gas-phase oxidative addition WCp2 + SiH4 → WH(SiH3)Cp2 by ωB97M-V//ωB97X-D3(BJ) (remark: this method missed its lab check on transition metals' reaction enthalpies; strong spin-orbit coupling is left out) -> reaction enthalpy at 298 K -183.9 kJ/mol, Gibbs energy of reaction at 100 °C and 1 bar -119.9 kJ/mol, Gibbs energy of reaction at 200 °C and 1 bar -103.0 kJ/mol, Gibbs energy of reaction at 300 °C and 1 bar -86.3 kJ/mol, Gibbs energy of reaction at 400 °C and 1 bar -69.7 kJ/mol